{"compound": "Cr₂Sc₂CSi₂", "space_group": "C2/m", "method": "r²SCAN", "minimum first-shell distance around Cr [Å]": 1.877, "maximum first-shell bond length around chromium [Å]": 1.877}
{"compound": "MnCr₂", "space_group": "C2/m", "method": "r²SCAN", "minimum first-shell distance around Cr [Å]": 2.403, "maximum first-shell bond length around chromium [Å]": 2.435}
{"compound": "C₃H₆CrN₂O₆", "space_group": "P2₁/m", "system": "at p = 1 GPa", "method": "r2SCAN+rVV10", "remark": "doubtful: two programs disagree under rVV10", "minimum first-shell distance around Cr [Å]": 1.561, "maximum first-shell bond length around chromium [Å]": 1.561}
{"compound": "CrPTe₃", "space_group": "C2/m", "method": "rev-vdW-DF2", "minimum first-shell distance around Cr [Å]": 2.712, "maximum first-shell bond length around chromium [Å]": 2.715}